Ti-Fe-Rh compound Ti5FeRh4 (P4/mmm) / r2SCAN meta-GGA / calculated band gap 0.00 eV